Computed values

transition-state theory on rev-vdW-DF2//r²SCAN+rVV10 run on model of the native oxide film on cobalt, wurtzite CoO(0001) with bridging OH at a surface density of 5.7 nm⁻², reaction MoCl5 → MoCl5* (between the inhibitors) at a full inhibitor layer of aniline (bound by aniline + OH* → C6H6N* + H2O; 3.6 per nm²), 10 Pa gas pressure, 1.40 nm² cell (remark: not checked against measurements; from a constrained structure, not a true saddle; its electronic state is in doubt; the adsorbed precursor is ionized, so this holds only at about one per cell; the product can fall back, so it assumes a further step that takes 1 s; the top may be a constrained point on the way into the layer; this method nearly closes the oxide's gap; with estimated vibrations) finished: log10 of the net turnover frequency in s⁻¹ at 250 °C, neglecting competing reactions = 4.1, log10 of the net turnover frequency in s⁻¹ at 400 °C, neglecting competing reactions = 3.9, log10 of the net turnover frequency in s⁻¹ at 550 °C, neglecting competing reactions = 1.2
transition-state theory on HSE06-D3(BJ)//r²SCAN+rVV10 run on amorphous WO₃ surface bearing 4.1 OH groups per square nanometer, a model of the native oxide on W metal, reaction pyridine → C5H4N* + H* (by C-H scission), 10 Pa gas pressure, 1.46 nm² cell (remark: r2SCAN+rVV10 missed its lab check on sticking probabilities; a lower path may exist; one patch of a glass that a learned potential made; the product can fall back, so it assumes a further step that takes 1 s; with estimated vibrations) finished: log10 of the net turnover frequency in s⁻¹ at 150 °C, neglecting competing reactions = -19.8, log10 of the net turnover frequency in s⁻¹ at 250 °C, neglecting competing reactions = -17.8, log10 of the net turnover frequency in s⁻¹ at 350 °C, neglecting competing reactions = -16.9, log10 of the net turnover frequency in s⁻¹ at 450 °C, neglecting competing reactions = -16.3
transition-state theory on optB88-vdW//r²SCAN+rVV10 run on clean (110) surface of molybdenum, reaction SiH3(NiPr2) → SiH3* + NiPr2* (SiH3(NiPr2) = (diisopropylamino)silane) at a full inhibitor layer of butanethiol (bound by BuSH → C4H9S* + ½ H2; 5.9 per nm²), less one molecule per cell,, 10 Pa gas pressure, 1.54 nm² cell (remark: not checked against measurements; from a constrained structure, not a true saddle; the final products' energy is unknown; the inhibitors move aside, over an unknown barrier; with estimated vibrations) finished: log10 of the net turnover frequency in s⁻¹ at 150 °C, neglecting competing reactions = -27.8, log10 of the net turnover frequency in s⁻¹ at 250 °C, neglecting competing reactions = -22.8, log10 of the net turnover frequency in s⁻¹ at 350 °C, neglecting competing reactions = -19.4
transition-state theory on r²SCAN+rVV10 run on amorphous HfO2 with 6.7 OH per nm², reaction [C6H6N]* + HfCl4 → Cl* + [C6H6N]HfCl3 at a full inhibitor layer of aniline (bound by aniline + OH* → C6H6N* + H2O; 4.2 per nm²), less one molecule per cell,, 1.19 nm² cell, gas at 10 Pa (remark: not checked against measurements; from a constrained structure, not a true saddle; one patch of a glass that a learned potential made; the products lie above the transition state; with estimated vibrations) finished: log10 of the net turnover frequency in s⁻¹ at 150 °C, neglecting competing reactions = -0.9, log10 of the net turnover frequency in s⁻¹ at 250 °C, neglecting competing reactions = -1.1, log10 of the net turnover frequency in s⁻¹ at 350 °C, neglecting competing reactions = -1.1
transition-state theory on rev-vdW-DF2//r²SCAN+rVV10 run on bare Cu(111), reaction RuCp2 → C10H9Ru* + H* (by C-H scission; RuCp2 = bis(cyclopentadienyl)ruthenium) at a full inhibitor layer of acetic acid (bound by AcOH → C2H3O2* + ½ H2; 6.7 per nm²), less one molecule per cell,, 1.48 nm² cell, gas at 10 Pa (remark: not checked against measurements; an unconfirmed saddle; assumes that the H is carried off; the inhibitors move aside, over an unknown barrier; with estimated vibrations) finished: log10 of the net turnover frequency in s⁻¹ at 150 °C, neglecting competing reactions = -25.3, log10 of the net turnover frequency in s⁻¹ at 250 °C, neglecting competing reactions = -20.4, log10 of the net turnover frequency in s⁻¹ at 350 °C, neglecting competing reactions = -17.1
transition-state theory on r²SCAN+rVV10 run on clean (110) surface of tungsten, reaction Hf(NEtMe)4 → C12H31HfN4* + H* (by C-H scission; Hf(NEtMe)4 = tetrakis(ethylmethylamido)hafnium) at a full inhibitor layer of (dimethylamino)trimethylsilane (bound by SiMe3(NMe2) → SiC5H14N* + ½ H2; 2.0 per nm²), less one molecule per cell,, 10 Pa gas pressure, 1.48 nm² cell (remark: not checked against measurements; with estimated vibrations) finished: log10 of the net turnover frequency in s⁻¹ at 150 °C, neglecting competing reactions = 4.1, log10 of the net turnover frequency in s⁻¹ at 250 °C, neglecting competing reactions = 4.1, log10 of the net turnover frequency in s⁻¹ at 350 °C, neglecting competing reactions = 4.0
transition-state theory on r²SCAN+rVV10 run on amorphous Si3N4 with 4.3 NH2 and 4.3 NH per nm², reaction N-H* + Ru(EtCp)2 → N-Ru(EtCp)* + EtCpH (Ru(EtCp)2 = bis(ethylcyclopentadienyl)ruthenium) at a full inhibitor layer of trichloro(propyl)silane (bound by Si(nPr)Cl3 + H* → SiC3H7Cl2* + HCl; 2.6 per nm²), less one molecule per cell,, 1.16 nm² cell, gas at 10 Pa (remark: not checked against measurements; its edge-sharing tetrahedra may be unusually reactive; one patch of a glass that a learned potential made; the slab has a lower form; with estimated vibrations) finished: log10 of the net turnover frequency in s⁻¹ at 150 °C, neglecting competing reactions = -36.0, log10 of the net turnover frequency in s⁻¹ at 250 °C, neglecting competing reactions = -29.4, log10 of the net turnover frequency in s⁻¹ at 350 °C, neglecting competing reactions = -24.9
transition-state theory on r²SCAN+rVV10 run on clean (0001) surface of ruthenium, reaction [C4H9N]H* + HfCp(NMe2)3 → [C4H9N]Hf(C5H5)(NMe2)2* + HNMe2 (HfCp(NMe2)3 = (cyclopentadienyl)tris(dimethylamido)hafnium) at a full inhibitor layer of butylamine (bound by BuNH2 → C4H10N* + ½ H2; 2.5 per nm²), 10 Pa gas pressure, 1.57 nm² cell (remark: not checked against measurements; an unconfirmed saddle; the separated products may be too high; with estimated vibrations) finished: log10 of the net turnover frequency in s⁻¹ at 150 °C, neglecting competing reactions = -11.4, log10 of the net turnover frequency in s⁻¹ at 250 °C, neglecting competing reactions = -10.6, log10 of the net turnover frequency in s⁻¹ at 350 °C, neglecting competing reactions = -10.0
transition-state theory on HSE06-D3(BJ)//r²SCAN+rVV10 run on methylated amorphous SiO₂ as a model for SiOCH, with 2.8 Si–CH₃ nm⁻² and 1.4 OH nm⁻², reaction O-H* + benzaldehyde → O-(benzaldehyde·H)*, 10 Pa gas pressure, 1.45 nm² cell (remark: r2SCAN+rVV10 missed its lab check on sticking probabilities; a lower, reacted state exists; one patch of a glass that a learned potential made; the product can fall back, so it assumes a further step that takes 1 s; the slab may have a lower form) finished: log10 of the net turnover frequency in s⁻¹ at 150 °C, neglecting competing reactions = -11.2, log10 of the net turnover frequency in s⁻¹ at 250 °C, neglecting competing reactions = -9.4, log10 of the net turnover frequency in s⁻¹ at 350 °C, neglecting competing reactions = -9.6, log10 of the net turnover frequency in s⁻¹ at 450 °C, neglecting competing reactions = -10.2
transition-state theory on r²SCAN+rVV10 run on Cu2O(100) with 5.6 bridging OH per nm² (a model of copper's native oxide), reaction [C5H7O2]* + MoCl5 → Cl* + [C5H7O2]MoCl4* at a full inhibitor layer of acetylacetone (enol) (bound by Hacac + OH* → C5H7O2* + H2O; 2.8 per nm²), less one molecule per cell,, 1.43 nm² cell, gas at 10 Pa (remark: not checked against measurements; its electronic state is in doubt; other bonds change too; the product can fall back, so it assumes a further step that takes 1 s; with estimated vibrations) finished: log10 of the net turnover frequency in s⁻¹ at 250 °C, neglecting competing reactions = -13.2, log10 of the net turnover frequency in s⁻¹ at 400 °C, neglecting competing reactions = -10.3, log10 of the net turnover frequency in s⁻¹ at 550 °C, neglecting competing reactions = -8.4
transition-state theory on r²SCAN+rVV10 run on hydroxylated m-ZrO₂(1̄11) slab carrying 4.5 bridging OH per nm², reaction O-[C6H11]* + Ru(EtCp)2 → O-Ru(EtCp)* + [C6H11]EtCp (Ru(EtCp)2 = bis(ethylcyclopentadienyl)ruthenium) at a full inhibitor layer of 3-hexyne (bound by hexyne + H* → C6H11*; 3.0 per nm²), less one molecule per cell,, 10 Pa gas pressure, 1.33 nm² cell (remark: not checked against measurements; from a constrained structure, not a true saddle; other bonds change too; the reference layer relaxed to a lower form; the separated products may be too high; with estimated vibrations) finished: log10 of the net turnover frequency in s⁻¹ at 150 °C, neglecting competing reactions = -33.2, log10 of the net turnover frequency in s⁻¹ at 250 °C, neglecting competing reactions = -27.2, log10 of the net turnover frequency in s⁻¹ at 350 °C, neglecting competing reactions = -23.1
transition-state theory on rev-vdW-DF2//r²SCAN+rVV10 run on amorphous Al2O3 with 7.2 OH per nm², reaction O-H* + MoCl5 → O-MoCl4* + HCl at a full inhibitor layer of CF3C2H4SH (bound by CF3C2H4SH + OH* → C3H4SF3* + H2O; 2.7 per nm²), less one molecule per cell,, 1.11 nm² cell, gas at 10 Pa (remark: not checked against measurements; an unconfirmed saddle; one patch of a glass that a learned potential made; the slab has a lower form; with estimated vibrations) finished: log10 of the net turnover frequency in s⁻¹ at 250 °C, neglecting competing reactions = -1.6, log10 of the net turnover frequency in s⁻¹ at 400 °C, neglecting competing reactions = -1.2, log10 of the net turnover frequency in s⁻¹ at 550 °C, neglecting competing reactions = -1.4
transition-state theory on rev-vdW-DF2//r²SCAN+rVV10 run on bare C54-TiSi2(001), reaction SiMe2(NMe2)2 → C6H17N2Si* + H* (by C-H scission; SiMe2(NMe2)2 = bis(dimethylamino)dimethylsilane), 1.57 nm² cell, gas at 10 Pa (remark: this method missed its lab check on sticking probabilities; assumes that the H is carried off; other bonds change too; the slab has a lower form) finished: log10 of the net turnover frequency in s⁻¹ at 150 °C, neglecting competing reactions = 1.4, log10 of the net turnover frequency in s⁻¹ at 250 °C, neglecting competing reactions = 0.4, log10 of the net turnover frequency in s⁻¹ at 350 °C, neglecting competing reactions = -0.2, log10 of the net turnover frequency in s⁻¹ at 450 °C, neglecting competing reactions = -0.6
transition-state theory on r²SCAN+rVV10 run on Si(100)-(2×1) with one Si–OH and one Si–H per dimer and all Si–OH sites along the same edge of the row, reaction O-H* + MoO2Cl2 → O-MoOCl2(OH)*, 10 Pa gas pressure, 1.18 nm² cell (remark: this method missed its lab check on sticking probabilities; a higher saddle may lie on the way; an unconfirmed saddle; from a constrained structure, not a true saddle; the product can fall back, so it assumes a further step that takes 1 s; with estimated vibrations) finished: log10 of the net turnover frequency in s⁻¹ at 150 °C, neglecting competing reactions = -3.2, log10 of the net turnover frequency in s⁻¹ at 250 °C, neglecting competing reactions = -5.2, log10 of the net turnover frequency in s⁻¹ at 350 °C, neglecting competing reactions = -6.7, log10 of the net turnover frequency in s⁻¹ at 450 °C, neglecting competing reactions = -7.7
transition-state theory on ωB97M-V//r²SCAN+rVV10 run on amorphous Ta2O5 with 4.7 OH per nm², reaction O-H* + HfCl4 → O-HfCl3* + HCl at a full inhibitor layer of aniline (bound by aniline + OH* → C6H6N* + H2O; 3.9 per nm²), less one molecule per cell,, 1.27 nm² cell, gas at 10 Pa (remark: not checked against measurements; one patch of a glass that a learned potential made; the slab has a lower form; with estimated vibrations) finished: log10 of the net turnover frequency in s⁻¹ at 150 °C, neglecting competing reactions = 1.1, log10 of the net turnover frequency in s⁻¹ at 250 °C, neglecting competing reactions = 2.3, log10 of the net turnover frequency in s⁻¹ at 350 °C, neglecting competing reactions = 1.9
transition-state theory on HSE06-D3(BJ)//r²SCAN+rVV10 run on a-InGaZnO₄ (6.9 OH/nm²), reaction O-H* + Hf(NMe2)4 → O-Hf(NMe2)3* + HNMe2 (Hf(NMe2)4 = tetrakis(dimethylamido)hafnium) at a full inhibitor layer of (dimethylamino)trimethylsilane (bound by SiMe3(NMe2) + H* → SiC3H9* + C2H7N; 3.4 per nm²), less one molecule per cell,, 10 Pa gas pressure, 1.16 nm² cell (remark: not checked against measurements; one patch of a glass that a learned potential made; the slab has a lower form; with estimated vibrations) finished: log10 of the net turnover frequency in s⁻¹ at 150 °C, neglecting competing reactions = -10.5, log10 of the net turnover frequency in s⁻¹ at 250 °C, neglecting competing reactions = -9.7, log10 of the net turnover frequency in s⁻¹ at 350 °C, neglecting competing reactions = -9.2
transition-state theory on optB88-vdW//r²SCAN+rVV10 run on bare (100) face of TiN, reaction aniline → NHPh* + H* (by N-H scission, with the H going to the surface's N), 10 Pa gas pressure, 1.16 nm² cell (remark: r2SCAN+rVV10 missed its lab check on sticking probabilities; the product can fall back, so it assumes a further step that takes 1 s; with estimated vibrations) finished: log10 of the net turnover frequency in s⁻¹ at 150 °C, neglecting competing reactions = -8.0, log10 of the net turnover frequency in s⁻¹ at 250 °C, neglecting competing reactions = -8.2, log10 of the net turnover frequency in s⁻¹ at 350 °C, neglecting competing reactions = -9.1, log10 of the net turnover frequency in s⁻¹ at 450 °C, neglecting competing reactions = -9.7
transition-state theory on rev-vdW-DF2//r²SCAN+rVV10 run on (3 NH₂ + 1 NH₃) per 4 top Al atoms on AlN(0001), reaction N-H* + MoOCl4 → N-MoOCl3* + HCl, 10 Pa gas pressure, 1.00 nm² cell (remark: this method missed its lab check on sticking probabilities; an electron probably moves on adsorption; other bonds change too; the adsorbed by-product has given its proton to another atom; the adsorbed molecule is an ion; the polar slab has an unscreened field) finished: log10 of the net turnover frequency in s⁻¹ at 150 °C, neglecting competing reactions = -1.0, log10 of the net turnover frequency in s⁻¹ at 250 °C, neglecting competing reactions = -1.0, log10 of the net turnover frequency in s⁻¹ at 350 °C, neglecting competing reactions = -1.0, log10 of the net turnover frequency in s⁻¹ at 450 °C, neglecting competing reactions = -1.0
transition-state theory on r²SCAN+rVV10 run on amorphous MoO₃ slab with a surface OH density of 4.1 per nm², modeling the native oxide on molybdenum, reaction aniline → NHPh* + H* (by N-H scission), 10 Pa gas pressure, 1.46 nm² cell (remark: this method missed its lab check on sticking probabilities; a spin crossing wasn't calculated; an electron probably moves on adsorption; its electronic state is in doubt; one patch of a glass that a learned potential made; the adsorbed molecule is an ion; the path was followed in a higher electronic state; the product can fall back, so it assumes a further step that takes 1 s; with estimated vibrations) finished: log10 of the net turnover frequency in s⁻¹ at 150 °C, neglecting competing reactions = -8.9, log10 of the net turnover frequency in s⁻¹ at 250 °C, neglecting competing reactions = -9.6, log10 of the net turnover frequency in s⁻¹ at 350 °C, neglecting competing reactions = -10.3, log10 of the net turnover frequency in s⁻¹ at 450 °C, neglecting competing reactions = -10.8
transition-state theory on rev-vdW-DF2//r²SCAN+rVV10 run on clean (0001) surface of cobalt, reaction Ru(EtCp)2 → Ru(EtCp)* + EtCp* (Ru(EtCp)2 = bis(ethylcyclopentadienyl)ruthenium), 10 Pa gas pressure, 0.84 nm² cell (remark: this method missed its lab check on sticking probabilities; a higher saddle may lie on the way; a lower, reacted state exists; crowded by its periodic images; the product can fall back, so it assumes a further step that takes 1 s) finished: log10 of the net turnover frequency in s⁻¹ at 150 °C, neglecting competing reactions = 3.8, log10 of the net turnover frequency in s⁻¹ at 250 °C, neglecting competing reactions = 3.0, log10 of the net turnover frequency in s⁻¹ at 350 °C, neglecting competing reactions = 2.0, log10 of the net turnover frequency in s⁻¹ at 450 °C, neglecting competing reactions = 0.2